crystal & method & Nb-I bond length to the leaving ligand in the reactant [Å] & sum of Wiberg-Mayer bond orders to the leaving ligand & relaxed force constant of the bond that breaks [N/m] & q_Bader(leaving ligand) in the reactant [e] & electronic dissociation energy with fragments kept at their geometries in the reactant [kJ/mol] \\
\hline
the gas-phase reaction NbF4I → NbF4 + I & PBE0-D3(BJ) & 2.620 & 1.16 & 166 & -0.35 & 324 \\